First-principles data

amorphous HfO2 surface with an OH density of 6.7 nm⁻², reaction Hf(NEtMe)4 → HfC12H32N4(H)* (in which the surface's O-H bond parts, with what it took from the surface in brackets; Hf(NEtMe)4 = tetrakis(ethylmethylamido)hafnium) at a full inhibitor layer of ethanol (bound by EtOH + OH* → C2H5O* + H2O; 5.9 per nm²), less one molecule per cell,, 1.19 nm² supercell
functional: HSE06-D3(BJ)//r²SCAN+rVV10
remark: not checked against measurements; an unconfirmed saddle; one patch of a glass that a learned potential made
ΔETS (vs. separated reactants): -0.31 eV
ΔETS = ETS(with inhibitor) − ETS(without inhibitor), best site on each surface: 1.44 eV

bare Cu(111), reaction HfCp(OMe)3 → Hf(C5H5)(OMe)2* + OMe* (HfCp(OMe)3 = (cyclopentadienyl)trimethoxohafnium) at a full inhibitor layer of acetic acid (bound by AcOH → C2H3O2* + ½ H2; 6.7 per nm²), 1.48 nm² cell, gas at 10 Pa
functional: transition-state theory on r²SCAN+rVV10
remark: not checked against measurements; an unconfirmed saddle; the inhibitors move aside, over an unknown barrier; with estimated vibrations
common logarithm of the net per-site reaction rate in s⁻¹ at 150 °C, competition from other reactions ignored: -21.2
common logarithm of the net per-site reaction rate in s⁻¹ at 250 °C, competition from other reactions ignored: -17.9
common logarithm of the net per-site reaction rate in s⁻¹ at 350 °C, competition from other reactions ignored: -16.1